Calculated properties

Q: What does learned potential, on a structure that it relaxed and DFT didn't give for the AgInZrS4 (011) surface (Imma, #74)?
A: The adsorption energy of CO by a learned potential, on a structure that it relaxed and DFT didn't is -0.19 eV.